A surface Ru atom (bonded to H and 9 Ru, and to B of the adsorbate; 1.2 Å below the adsorbate-free surface's top heavy atom) beside intact adsorbed B2H6 on Ru(0001), with a quarter layer of O in hcp hollows (2×2) (coverage 0.99 per nm²) was studied in r2SCAN+rVV10 (remark: at best metastable, as a reacted form is lower), where its ruthenium–hydrogen bond length equals 1.77 Å, its shortest Ru–Ru bond length equals 2.59 Å, its maximum Ru–Ru bond length equals 2.72 Å and its length of the Ru-B bond to the adsorbed species equals 2.60 Å. Within r2SCAN+rVV10, a surface Ru atom (bonded to H, 6 Al and 4 Ru; 0.1 Å above the adsorbate-free surface's top heavy atom) beside reacted SiH2(NMe2)2 (split into C4H12N2Si (on Al and Ru) and 2 × H (on Ru)) on bare RuAl (110) substrate (at a coverage of 1.00/nm²) (remark: other products may be lower) is found to have a ruthenium–hydrogen bond length of 1.85 Å, a shortest Ru–Al bond length of 2.57 Å, a longest Ru-Al bond distance of 2.63 Å, a shortest Ru–Ru bond length of 2.89 Å and a maximum Ru–Ru bond length of 3.03 Å.